r2SCAN shifted to the HSE06 gap run on RbNaAgF6 in C2 finished: calculated blueshift of the absorption onset from the bandgap = 0.03 eV, threshold energy for direct absorption of 10 per micrometer = 3.93 eV, direct optical absorption coefficient α at λ = 589 nm = 0.00 per μm, ideal solar conversion efficiency of a 0.5 micron thick PV cell without phonon-assisted absorption = 3.8 %
r2SCAN shifted to the HSE06 gap run on CeOsP2 in R-3m finished: calculated blueshift of the absorption onset from the bandgap = 0.56 eV, threshold energy for direct absorption of 10 per micrometer = 1.06 eV, direct optical absorption coefficient α at λ = 589 nm = 86 per μm, ideal solar conversion efficiency of a 0.5 micron thick PV cell without phonon-assisted absorption = 8.2 %
r2SCAN+rVV10 shifted to the HSE06 gap run on Ce2NI3 in C2/m finished: calculated blueshift of the absorption onset from the bandgap = 0.03 eV, threshold energy for direct absorption of 10 per micrometer = 1.62 eV, direct optical absorption coefficient α at λ = 589 nm = 12 per μm, ideal solar conversion efficiency of a 0.5 micron thick PV cell without phonon-assisted absorption = 29.4 %
r2SCAN shifted to the HSE06 gap run on RbTl2Np3O12 in R-3m finished: calculated blueshift of the absorption onset from the bandgap = 0.78 eV, threshold energy for direct absorption of 10 per micrometer = 3.17 eV, direct optical absorption coefficient α at λ = 589 nm = 0.00 per μm, ideal solar conversion efficiency of a 0.5 micron thick PV cell without phonon-assisted absorption = 4.6 %
r2SCAN+rVV10 shifted to the HSE06 gap run on K2OsI2Cl4 in C2/m finished: calculated blueshift of the absorption onset from the bandgap = 0.21 eV, threshold energy for direct absorption of 10 per micrometer = 1.53 eV, direct optical absorption coefficient α at λ = 589 nm = 3.6 per μm, ideal solar conversion efficiency of a 0.5 micron thick PV cell without phonon-assisted absorption = 22.1 %
r2SCAN+rVV10 shifted to the HSE06 gap run on Sr2GaSbTe5 in Cmc21 finished: calculated blueshift of the absorption onset from the bandgap = 0.56 eV, threshold energy for direct absorption of 10 per micrometer = 2.03 eV, direct optical absorption coefficient α at λ = 589 nm = 13 per μm, ideal solar conversion efficiency of a 0.5 micron thick PV cell without phonon-assisted absorption = 17.0 %
r2SCAN+U shifted to the HSE06 gap run on PbCd2Ni2O6 in C2/m finished: calculated blueshift of the absorption onset from the bandgap = 1.15 eV, threshold energy for direct absorption of 10 per micrometer = 3.33 eV, direct optical absorption coefficient α at λ = 589 nm = 0.15 per μm, ideal solar conversion efficiency of a 0.5 micron thick PV cell without phonon-assisted absorption = 7.5 %
r2SCAN shifted to the HSE06 gap run on BaCuCrS3 in Cmcm finished: calculated blueshift of the absorption onset from the bandgap = 0.39 eV, threshold energy for direct absorption of 10 per micrometer = 1.47 eV, direct optical absorption coefficient α at λ = 589 nm = 16 per μm, ideal solar conversion efficiency of a 0.5 micron thick PV cell without phonon-assisted absorption = 19.2 %
r2SCAN+rVV10 shifted to the HSE06 gap run on Na8As2Te in Immm finished: calculated blueshift of the absorption onset from the bandgap = 0.27 eV, threshold energy for direct absorption of 10 per micrometer = 2.42 eV, direct optical absorption coefficient α at λ = 589 nm = 6.3 per μm, ideal solar conversion efficiency of a 0.5 micron thick PV cell without phonon-assisted absorption = 24.9 %
r2SCAN+rVV10 shifted to the HSE06 gap run on CdIn2I2Br2 in C2/m finished: calculated blueshift of the absorption onset from the bandgap = 0.26 eV, threshold energy for direct absorption of 10 per micrometer = 2.93 eV, direct optical absorption coefficient α at λ = 589 nm = 0.00 per μm, ideal solar conversion efficiency of a 0.5 micron thick PV cell without phonon-assisted absorption = 11.5 %
r2SCAN+rVV10 shifted to the HSE06 gap run on Tl3PaPu3S8 in R-3m finished: calculated blueshift of the absorption onset from the bandgap = 0.02 eV, threshold energy for direct absorption of 10 per micrometer = 1.87 eV, direct optical absorption coefficient α at λ = 589 nm = 28 per μm, ideal solar conversion efficiency of a 0.5 micron thick PV cell without phonon-assisted absorption = 23.2 %
r2SCAN+rVV10 shifted to the HSE06 gap run on Na3PrNd2Te6 in C2/m (remark: 4f levels left out) finished: calculated blueshift of the absorption onset from the bandgap = 0.94 eV, threshold energy for direct absorption of 10 per micrometer = 2.71 eV, direct optical absorption coefficient α at λ = 589 nm = 0.00 per μm, ideal solar conversion efficiency of a 0.5 micron thick PV cell without phonon-assisted absorption = 5.8 %
r2SCAN+U shifted to the HSE06 gap run on Ca2MnNbO6 in P21/c finished: calculated blueshift of the absorption onset from the bandgap = 0.62 eV, threshold energy for direct absorption of 10 per micrometer = 3.06 eV, direct optical absorption coefficient α at λ = 589 nm = 0.00 per μm, ideal solar conversion efficiency of a 0.5 micron thick PV cell without phonon-assisted absorption = 10.1 %
r2SCAN+rVV10 shifted to the HSE06 gap run on K3La3SnS8 in R-3m finished: calculated blueshift of the absorption onset from the bandgap = 0.15 eV, threshold energy for direct absorption of 10 per micrometer = 3.99 eV, direct optical absorption coefficient α at λ = 589 nm = 2.1 per μm, ideal solar conversion efficiency of a 0.5 micron thick PV cell without phonon-assisted absorption = 22.5 %
r2SCAN shifted to the HSE06 gap run on Gd4O4Se3 in Amm2 finished: calculated blueshift of the absorption onset from the bandgap = 0.27 eV, threshold energy for direct absorption of 10 per micrometer = 2.42 eV, direct optical absorption coefficient α at λ = 589 nm = 0.00 per μm, ideal solar conversion efficiency of a 0.5 micron thick PV cell without phonon-assisted absorption = 14.0 %
r2SCAN shifted to the HSE06 gap run on Ag2Hg7P8Br6 in C2/m finished: calculated blueshift of the absorption onset from the bandgap = 0.26 eV, threshold energy for direct absorption of 10 per micrometer = 1.99 eV, direct optical absorption coefficient α at λ = 589 nm = 12 per μm, ideal solar conversion efficiency of a 0.5 micron thick PV cell without phonon-assisted absorption = 23.5 %
r2SCAN shifted to the HSE06 gap run on Rb4MgCdPb2 in C2/m finished: calculated blueshift of the absorption onset from the bandgap = 0.44 eV, threshold energy for direct absorption of 10 per micrometer = 1.33 eV, direct optical absorption coefficient α at λ = 589 nm = 71 per μm, ideal solar conversion efficiency of a 0.5 micron thick PV cell without phonon-assisted absorption = 1.9 %
r2SCAN+rVV10 shifted to the HSE06 gap run on K2NpSbTe4 in P2/m finished: calculated blueshift of the absorption onset from the bandgap = 0.50 eV, threshold energy for direct absorption of 10 per micrometer = 2.29 eV, direct optical absorption coefficient α at λ = 589 nm = 2.0 per μm, ideal solar conversion efficiency of a 0.5 micron thick PV cell without phonon-assisted absorption = 18.1 %
r2SCAN+U shifted to the HSE06 gap run on UGeMoO6 in P42nm finished: calculated blueshift of the absorption onset from the bandgap = 0.49 eV, threshold energy for direct absorption of 10 per micrometer = 2.79 eV, direct optical absorption coefficient α at λ = 589 nm = 0.00 per μm, ideal solar conversion efficiency of a 0.5 micron thick PV cell without phonon-assisted absorption = 11.2 %
r2SCAN+U+rVV10 shifted to the HSE06 gap run on Tl2AgVBr6 in P-1 finished: calculated blueshift of the absorption onset from the bandgap = 0.09 eV, threshold energy for direct absorption of 10 per micrometer = 3.42 eV, direct optical absorption coefficient α at λ = 589 nm = 0.00 per μm, ideal solar conversion efficiency of a 0.5 micron thick PV cell without phonon-assisted absorption = 14.2 %
r2SCAN shifted to the HSE06 gap + SOC run on Li2YScTe4 in P2/m finished: calculated blueshift of the absorption onset from the bandgap = 0.79 eV, threshold energy for direct absorption of 10 per micrometer = 2.28 eV, direct optical absorption coefficient α at λ = 589 nm = 5.8 per μm, ideal solar conversion efficiency of a 0.5 micron thick PV cell without phonon-assisted absorption = 14.9 %
r2SCAN shifted to the HSE06 gap run on Mg2ZnN2 in C2/m finished: calculated blueshift of the absorption onset from the bandgap = 0.06 eV, threshold energy for direct absorption of 10 per micrometer = 3.33 eV, direct optical absorption coefficient α at λ = 589 nm = 2.3 per μm, ideal solar conversion efficiency of a 0.5 micron thick PV cell without phonon-assisted absorption = 25.0 %
r2SCAN+rVV10 shifted to the HSE06 gap run on Rb2AgSbS4 in P21/c finished: calculated blueshift of the absorption onset from the bandgap = 0.10 eV, threshold energy for direct absorption of 10 per micrometer = 3.05 eV, direct optical absorption coefficient α at λ = 589 nm = 0.00 per μm, ideal solar conversion efficiency of a 0.5 micron thick PV cell without phonon-assisted absorption = 8.6 %
r2SCAN shifted to the HSE06 gap run on SrRhRuO6 in P312 finished: calculated blueshift of the absorption onset from the bandgap = 0.18 eV, threshold energy for direct absorption of 10 per micrometer = 1.35 eV, direct optical absorption coefficient α at λ = 589 nm = 42 per μm, ideal solar conversion efficiency of a 0.5 micron thick PV cell without phonon-assisted absorption = 26.9 %